First-principles data

compound; space group; case; theory; remark; result
amorphous InZnO_x (In/Zn = 1/3); -; "O atom (bonded to 1 In and 3 Zn; 3.63 Å from the defect) at interstitial H (charge +1; as a hydroxyl; nearest metals Zn at 2.2 Å, Zn at 2.5 Å, In at 2.7 Å, In at 2.8 Å and Zn at 2.8 Å)"; HSE06 on r2SCAN geometries; "such values missed their lab check; a learned potential made the glass"; oxygen-17 quadrupolar coupling C_Q 3.75 MHz
gas-phase dissociative ionization e⁻ + TeMe(NHtBu) → TeMe + NHtBu⁺ (rearranged) + 2 e⁻; -; -; r2SCAN-D4//ωB97X-D3(BJ); not checked against measurements; minimum energy thermochemically required for the reaction at 0 K 6.87 eV
Ru2Al3; I4/mmm; random distribution of Ru on the Al sublattice, defect concentration 5% on the Al sublattice, 3.0 per 100 sites overall, FM starting configuration; GGA-PBEsol; relaxed without spin; "calculated density 7.24 g/cc; relative volume difference from the pristine crystal with the same number of sites (uncertain by 0.5 percentage points or more) 0.1 %"
reaction CoCp(CO)2* + H* → Co(CO)2* + CpH* on Si-terminated CoSi2(111) precovered with 8.1 H per nm²; -; slab area 1.49 × 10⁻¹⁴ cm² per cell; r2SCAN+rVV10//rev-vdW-DF2; "the same calculation in rev-vdW-DF2 missed its lab check on clean surfaces' barriers; the layer has a lower arrangement that the search missed; the saddle has no imaginary mode on a rigid slab; a lower path, on which other bonds change too, may exist; the barrier may be too low, as DFT didn't follow the whole path; a lower path may have been missed; DFT didn't follow the whole path"; E_act vs. separately adsorbed reactants 2.53 eV
amorphous oxide with a metal composition of In:Ga:Zn = 3:1:2; -; "In atom (bonded to 5 O; 3.25 Å from the defect) at an O vacancy holding one H (charge +1; as H on metal; the missing O was bonded to 1 In and 2 Zn; nearest metals Zn at 1.9 Å, Zn at 2.0 Å, In at 2.1 Å, In at 3.3 Å and Ga at 3.4 Å)"; LAK on r2SCAN geometries; "such values missed their lab check, which had only other elements; a learned potential made the glass"; ¹¹⁵In NQCC (C_Q) -184 MHz
HfZrO4; Pc; Al on Zr's site next to F on O's site, polar orthorhombic phase, Hf and Zr in alternate (001) planes, charge -1, spin 1/2, on the O site with 1 Hf and 2 Zr at a mean 2.11 Å, about C1 symmetry, nucleus: F with 1 Al at 1.93 Å, 1 Hf at 2.42 Å and 1 Zr at 2.47 Å, part of the defect, 2.47 Å from the atom with the most spin; HSE; in a test radical the isotropic part was over 25% off the all-electron value; "isotropic part of the fluorine-19 hyperfine coupling 151 MHz; axial component b of the fluorine-19 hyperfine interaction (A∥ = a_iso + 2b) 22.0 MHz"
(101) α-cristobalite SiO2 bearing 4.9 NH2 groups per nm²; -; etch step (*O)3Si(OH) + H2O(g) → (*O)2Si(OH)2 + *OH (H2O breaking the Si-O back bond), simulation box with 1.63 nm² in-plane area; r2SCAN+rVV10; "this method missed its lab check on barriers; a higher saddle may lie on the way; the surface is metastable, as it has a lower form"; "E_act (adsorbed reactants → TS) 1.73 eV; barrier height relative to the separated reactants 1.15 eV; Ea,rev 1.29 eV"
the aqueous cleavage of the Si-Si bond of SiF3-SiH2SiH3 (a cluster model of silicon) by F⁻; -; 3 further explicit waters, etchant at 1 mol/L, associative path; ωB97M-V/SMD//B3LYP-D4; "this method missed its lab check; the change with temperature is unreliable"; "Δ‡G at 80 °C (greatest increase from the reactants or any preceding local minimum) 70.5 kJ/mol; log10 of the Eyring rate constant per bond (s⁻¹) at 80 °C and 1 M etchant 2.4"
2H-WS2; P63/mmc; nearest-neighbor V_W–N_S pair, 2H polytype, at the measured lattice, charge 0, Cs symmetry, local vibrational mode: the highest of 2; HSE; -; harmonic frequency ω 704 cm⁻¹
fluorinated β-Ga2O3(010) with 11.6×10¹⁴ F/cm²; -; ligand transfer F* + SiH2Cl2 → Cl* + SiH2FCl, which hands Cl to a top Ga atom (originally bonded to 3 F and 2 O), periodic surface cell, 1.37 nm² in area; rev-vdW-DF2//r2SCAN+rVV10; "not checked against measurements; the surface is metastable, as it has a lower form"; energy of the deepest well located, relative to the separated reactants -1.46 eV
adsorbate-free W(110); -; "C atom (bonded to O and Ru, and to 3 W of the surface; one of 2 alike) of intact adsorbed tricarbonyl(1,3-cyclohexadiene)ruthenium, at a coverage of 0.88/nm²"; r2SCAN ΔSCF on r2SCAN+rVV10 geometries; "its lab check passed, but had no case like this; partly dissociated, with a bond stretched by over 18%"; BE(C 1s) relative to the Fermi edge with single-line experimental calibration 284.66 eV
Ru on the Ni site at the coincidence interface between NiAl(110) and O-terminated α-quartz SiO2(0001); -; solute on an Ni site 3.1 Å from the interface, one per 1.74 nm², 15:8 cell match, 30° rotation, SiO2 strain 2.9% and 0.8%; r²SCAN; "not checked against measurements; an idealized interface, with no sites tried inside the SiO2; the partner has distorted"; solute segregation energy, referenced to a substitutional site in bulk NiAl (negative values favour segregation) -0.20 eV
anatase TiO2 with 2 Al for Ti and 1 O vacancy in 32 formula units; -; lowest arrangement found, stress-free, space group C2/m, the ideal anatase cell's axes a ≤ b; PBEsol on r2SCAN+rVV10 geometries; not checked against measurements; "⟨Z*aa⟩ of Ti 6.35 e; avg. Ti Born effective charge (BEC, bb component) 6.25 e; average dynamical effective charge of titanium in the c direction 5.59 e; ⟨Z*aa⟩ of Al 4.06 e; avg. Al Born effective charge (BEC, bb component) 2.81 e; average dynamical effective charge of aluminum in the c direction 3.60 e"
near-interfacial indium vacancy in the Al2O3/In0.5Ga0.5As(110) system; -; 2.6 Å deep in In0.5Ga0.5As at the lower interface 2, In0.5Ga0.5As(110)/Al2O3, 4 As neighbours; r²SCAN; "one site in one model; one charge is only metastable; the defect moves or rebonds away from this site; includes a wider rearrangement of the stack; the same calculation in HSE06 missed its lab check"; +1/0 trap level above the In0.5Ga0.5As valence band edge 0.45 eV
the aqueous cleavage of the Hf-O bond of HfF3-OHf(OH)3 (a cluster model of HfO2) by water; -; 3 further explicit waters, in pure water, hydrolysis; ωB97M-V/SMD//B3LYP-D4; "this method missed its lab check; includes the metal's uptake of water; the metal may hold too few waters; forms with a further bridge, which can be much lower, were left out"; "electronic energy of the pre-reaction complex with respect to the separated reactants -202.6 kJ/mol; classical barrier height for Hf–O bond rupture relative to separated reactants -136.8 kJ/mol; electronic energy of the post-reactive complex measured from the reactants at infinite separation -155.6 kJ/mol"
clean (110) surface of InP; -; "C atom (in C6H18N3Sn; bonded to 3 H and N; C-N 1.48 Å; one of 2 alike) of reacted Sn(NMe2)4 (split into C6H18N3Sn (on In) and C2H6N (on P)), at a coverage of 0.68/nm²"; r2SCAN ΔSCF on r2SCAN+rVV10 geometries; "not checked against measurements; other products may be lower"; "carbon 1s binding energy minus that of carbon bonded to 3 hydrogen atoms and one nitrogen atom in gaseous Sn(NMe2)4 -0.66 eV; initial-state term of the carbon 1s core-level shift (CLS), taking carbon bonded to 3 H and N in an isolated Sn[N(CH₃)₂]₄ molecule as zero 0.88 eV; final-state effect in the C 1s core-level binding energy shift with respect to C coordinated to 3 H and N in gas-phase TDMASn -1.54 eV"